Simulation summary

| Formula | Space group | System | Theory | Result |
|---|---|---|---|---|
| intermetallic Nb3Al | Pm-3n | free-standing wire, 0.42 nm across and running along [100],, 4 atoms per unit cell, composition AlNb3 | DFT-r2SCAN | share of the bulk's bonds lost in the ideal cut (bonds of up to 3.49 Å) 70 %; share of undercoordinated atoms in the ideal cut 100 % |
| Al3Ti | I4/mmm | free-standing 0.94 nm diameter [110] nanowire, D022 structure, 24 atoms per repeat, as Al18Ti6 | DFT-r2SCAN | share of the bulk's bonds lost in the ideal cut (bonds of up to 3.24 Å) 28 %; share of undercoordinated atoms in the ideal cut 75 % |
| iridium silicide IrSi | Pnma | free-standing wire, 0.81 nm across and running along [100],, 20 atoms per unit cell, composition Ir10Si10 | DFT-r2SCAN | share of the bulk's bonds lost in the ideal cut (bonds of up to 2.89 Å) 26 %; share of undercoordinated atoms in the ideal cut 75 % |
| Cu3Al | Pmmn | free-standing 0.76 nm diameter [100] nanowire, with the a axis shorter than b, 16 atoms per repeat, as Al4Cu12 | DFT-r2SCAN | share of the bulk's bonds lost in the ideal cut (bonds of up to 3.08 Å) 31 %; share of undercoordinated atoms in the ideal cut 88 % |
| intermetallic Pt2Al3 | P-3m1 | free-standing wire, 0.44 nm across and running along [10-10],, 7 atoms per unit cell, composition Al4Pt3 | DFT-r2SCAN | share of the bulk's bonds lost in the ideal cut (bonds of up to 3.09 Å) 57 %; share of undercoordinated atoms in the ideal cut 100 % |